Simulation summary

According to DFT-PBEsol, argon atoms randomly occupying ruthenium lattice sites in Ru [P6_3/mmc, No. 194] (concentration of 3.1 per 100 host sites) has a typical nearest-neighbour Ar–Ar separation of 3.25 Å, a typical interatomic distance from argon to the closest ruthenium atom of 2.56 Å and a typical nearest-neighbour Ru–Ru separation of 2.59 Å.